First-principles data

When Li4Ba2CaSi2N6 [C2/m] is calculated with r²SCAN, the density is 4.13 g/cm³, the energy above competing phases is 57 meV/atom and the cohesive energy is 4.37 eV/atom.
When In7Ga8Al16IrO48 [P1] is calculated with HSE, the calculated band gap with spin-orbit coupling is 2.41 eV, the density is 4.91 g/cm³ and the energy above competing phases is 107 meV/atom.
We ran r²SCAN on MgIr$_2$Al [P4/mmm] and found that its density is 12.91 g/cm³, its energy above competing phases is 2 meV/atom, its cohesive energy is 5.66 eV/atom and its states at Fermi level is 0.23 per eV per atom.
When Zn$_9$GeS$_{10}$ [C222$_1$] is calculated with r²SCAN, the density is 4.08 g/cm³, the energy above competing phases is 37 meV/atom and the cohesive energy is 3.21 eV/atom.
We ran r²SCAN on Ta12Nb3Hg3N7 [P-31m] and found that its volume is 14.4 Å³ per atom.
We ran HSE on Sr$_4$W$_3$O$_{13}$ [P$\bar{1}$] and found that its net moment is 0.00 μB per atom.
When ordered ZnIn$_{0.5}$Al$_{1.5}$Se$_4$ [C2] is calculated with HSE, the calculated band gap is 2.77 eV.
We ran r²SCAN on the (130) TiRuO$_4$ surface [Cmmm] and found that its surface energy is 1.19 J/m².